Computed values

Within DFT-r2SCAN, AlIn3N4 (Cm, #8) (-0.75% isotropic strain within the (001) plane) is found to have a distance from N to its farthest first-shell neighbor of 2.221 angstrom and a strain component in the direction normal to (001) of 0.683 %.

Within DFT-r2SCAN, InSc4YN6 (Cm, #8) (-4.5% axial strain in the [010] direction) is found to have a distance from N to its farthest first-shell neighbor of 2.521 angstrom and a mean transverse strain ε_trans of 1.265 %.

wurtzite-derived MgGeN2 (+1% isotropic strain within the (001) plane) was studied in DFT-PBEsol, where its distance from N to its farthest first-shell neighbor equals 2.116 angstrom and its strain component in the direction normal to (001) equals -0.655 %.

SiGe5N8 (Pm, #6) (+1.5% isotropic strain within the (001) plane) was studied in DFT-r2SCAN, where its distance from N to its farthest first-shell neighbor equals 1.879 angstrom and its strain component in the direction normal to (001) equals -1.198 %.

Mg2GeSnN4 (Pc, #7) (+1% isotropic strain within the (001) plane) was studied in DFT-PBE, where its distance from N to its farthest first-shell neighbor equals 2.186 angstrom and its strain component in the direction normal to (001) equals -0.723 %.

Within DFT-r2SCAN, Si5GeN8 (Cc, #9) (-0.8% axial strain in the [100] direction) is found to have a distance from N to its farthest first-shell neighbor of 1.841 angstrom and a mean transverse strain ε_trans of 0.190 %.

Al2B3N5 (Cm, #8) (-1.5% isotropic strain within the (001) plane) was studied in DFT-PBE, where its distance from N to its farthest first-shell neighbor equals 1.491 angstrom and its strain component in the direction normal to (001) equals 0.400 %.

Within DFT-r2SCAN, NbTaZrN3 (Imm2, #44) (+2.4% isotropic strain within the (001) plane) is found to have a distance from N to its farthest first-shell neighbor of 2.310 angstrom and a strain component in the direction normal to (001) of -2.719 %.

Hf2TiNbN4 (Pmmm) (+2% biaxial strain in the (100) plane) was studied in DFT-PBEsol, where its distance from N to its farthest first-shell neighbor equals 2.265 angstrom and its strain component in the direction normal to (100) equals -1.395 %.

V4ZrN5 (Immm, #71) (-1.2% axial strain in the [100] direction) was studied in DFT-r2SCAN, where its distance from N to its farthest first-shell neighbor equals 2.242 angstrom and its mean transverse strain ε_trans equals 0.307 %.

Within DFT-PBE, SnGe3Si2N8 (Pm, #6) (uniaxial strain ∥ [100]: +1.5%, transverse dimensions constant) (remark: doubtful: the result may have an error that comes from the set-up or the analysis) is found to have a distance from N to its farthest first-shell neighbor of 2.020 angstrom.

Within DFT-PBEsol, Al2GaInN4 (Pm, #6) (+0.75% axial strain in the [100] direction) is found to have a distance from N to its farthest first-shell neighbor of 2.159 angstrom and a mean transverse strain ε_trans of -0.167 %.

MoWN2 (Imm2, #44) (+1% axial strain in the [010] direction) was studied in DFT-PBEsol, where its distance from N to its farthest first-shell neighbor equals 2.184 angstrom and its mean transverse strain ε_trans equals -0.278 %.

Within rev-vdW-DF2, Al3B5N8 (Pmm2, #25) (under 3 GPa pressure) is found to have a distance from N to its farthest first-shell neighbor of 1.711 angstrom and a volumetric change of -6.583 %.

FeLi3N2 (Ibam, #72) (-2.4% axial strain in the [010] direction) was studied in DFT-PBEsol, where its distance from N to its farthest first-shell neighbor equals 2.113 angstrom and its mean transverse strain ε_trans equals 0.191 %.

GeSi2N4 (Imma, #74) (-1.6% isotropic strain within the (001) plane) was studied in DFT-PBE, where its distance from N to its farthest first-shell neighbor equals 2.007 angstrom and its strain component in the direction normal to (001) equals 1.178 %.

AlB3N3P (Imm2, #44) (under 1.5 GPa pressure) was studied in rev-vdW-DF2, where its distance from N to its farthest first-shell neighbor equals 1.451 angstrom and its volumetric change equals -3.319 %.

SnGaScMgN4 (Pm, #6) (+1.2% isotropic strain within the (100) plane) was studied in DFT-PBEsol, where its distance from N to its farthest first-shell neighbor equals 2.126 angstrom and its strain component in the direction normal to (100) equals -1.243 %.

Within DFT-PBEsol, TaW3C2N2 (Pmm2) (-1% biaxial strain in the (001) plane) is found to have a distance from N to its farthest first-shell neighbor of 2.215 angstrom and a strain component in the direction normal to (001) of 0.566 %.

Within DFT-PBE, In3YN4 (Cmmm, #65) (+0.75% isotropic strain within the (100) plane) is found to have a distance from N to its farthest first-shell neighbor of 2.428 angstrom and a strain component in the direction normal to (100) of -0.489 %.

AlGa3N4 (Cm, #8) (+1% isotropic strain within the (001) plane) was studied in DFT-PBE, where its distance from N to its farthest first-shell neighbor equals 2.002 angstrom and its strain component in the direction normal to (001) equals -0.805 %.

GaInSc4N6 (C2/m, #12) (-4.5% isotropic strain within the (001) plane) was studied in DFT-PBE, where its distance from N to its farthest first-shell neighbor equals 2.436 angstrom and its strain component in the direction normal to (001) equals 4.371 %.

Within DFT-PBEsol, Al3GaN4 (Cm, #8) (-0.75% isotropic strain within the (001) plane) is found to have a distance from N to its farthest first-shell neighbor of 1.946 angstrom and a strain component in the direction normal to (001) of 0.533 %.

Zr2TaNbN4 (Pmm2) (+2% biaxial strain in the (001) plane) was studied in DFT-r2SCAN, where its distance from N to its farthest first-shell neighbor equals 2.316 angstrom and its strain component in the direction normal to (001) equals -1.129 %.